Simulation summary

Crystal  Symmetry  Method  Result
Ag3Ru2La4  C2/c  r2SCAN  mean Bader basin volume (La) 25.1 Å³; mean Bader basin volume (Ru) 24.8 Å³; mean Bader basin volume (Ag) 29.0 Å³
Ti3SbS8  R-3m  r²SCAN+rVV10  mean Bader basin volume (Ti) 8.9 Å³; mean Bader basin volume (Sb) 15.3 Å³; mean Bader basin volume (S) 26.3 Å³
ordered Ba1.5Sr0.5Cu  C2/m  r²SCAN+rVV10  mean Bader basin volume (Ba) 48.9 Å³; mean Bader basin volume (Sr) 44.8 Å³; mean Bader basin volume (Cu) 32.5 Å³
In4Sb2S9  P-3c1  r2SCAN  electron density of states mass 2.0 m_e; effective density of conduction states at 300 K 7.3e+19 per cm³; distance to the next conduction band 0.00 eV; hole mass 1.2 m_e; hole density of states mass 5.2 m_e; effective density of valence states at 300 K 3e+20 per cm³
FeNaCs2H6  P-3m1  r2SCAN  field gradient Vzz (Cs) 10.0 ×10²¹ V/m²; field gradient's asymmetry (Cs) 0.09; quadrupole coupling size (Cs) 0.831 MHz; highest NQR line (Cs) 0.178 MHz; field gradient Vzz (Na) -3.53 ×10²¹ V/m²; field gradient's asymmetry (Na) 0.03
Ca3Y  R-3m  r2SCAN  resistivity times mean free path along worst axis 55.0 ×10⁻¹⁶ Ω m²
KTlS2H2  I4/m  r2SCAN  energy of formation -0.60 eV/atom
LaWON2  P21/c  r2SCAN  volume 12.7 Å³/atom
In5Pt2Y  Immm  r2SCAN  interband ε2 (0.5 eV) 62; interband ε2 (0.75 eV) 42; interband ε2 (1 eV) 35; interband ε2 (1.25 eV) 31; interband ε2 (1.5 eV) 34; interband ε2 (2 eV) 30
Mo2SmO7F  P2/c  r2SCAN  electron density of states mass 7.1 m_e; effective density of conduction states at 300 K 4.8e+20 per cm³; distance to the next conduction band 0.08 eV; hole mass 3.3 m_e; hole density of states mass 6.8 m_e; effective density of valence states at 300 K 4.5e+20 per cm³
Pb2Bi2Se2S3  P-3m1  r²SCAN shifted to the HSE06 gap + spin-orbit coupling  refractive index at 589 nm (across c) 5.11; refractive index at 589 nm (along c) 5.20
Ga6In  P4/nbm  r2SCAN  interband ε2 (3 eV) 9.2; interband ε2 (5 eV) 1.9
IrRh4Y2B4  Fmmm  r2SCAN  states at the Fermi level 0.30 per eV per atom
InAg2MgBa  I-4m2  r2SCAN  absorption of a small sphere in water (400 to 700 nm) 30 μm²/μm³; absorption of a small sphere in water (700 to 1350 nm) 3.8 μm²/μm³
Zn5Hf  P-62m  r2SCAN  interband ε2 (0.5 eV) 55; interband ε2 (0.75 eV) 39; interband ε2 (1 eV) 32; interband ε2 (1.25 eV) 28; interband ε2 (1.5 eV) 23; interband ε2 (2 eV) 24
Sr3LaCu2O8  Amm2  r2SCAN  interband ε2 (0.5 eV) 9.1; interband ε2 (0.75 eV) 4.1; interband ε2 (1 eV) 3.3; interband ε2 (1.25 eV) 3.2; interband ε2 (1.5 eV) 3.3; interband ε2 (2 eV) 4.0